Computed values

hybrid DFT (HSE06) run on beta-gallium oxide, F_O-Li_Ga, charge +2, spin 3/2, on the Ga site with 4 O at a mean 1.84 Å and the O site with 4 Ga at a mean 2.01 Å, about Cs symmetry, nucleus: Li with 1 F at 1.79 Å and 3 O at 1.88 to 1.89 Å, part of the defect, 1.88 Å from the atom with the most spin (remark: the ground state is unsure) finished: principal ⁷Li hyperfine value (smallest in size) = -2.91 MHz, principal ⁷Li hyperfine value (middle in size) = -3.19 MHz, principal ⁷Li hyperfine value (largest in size) = -5.50 MHz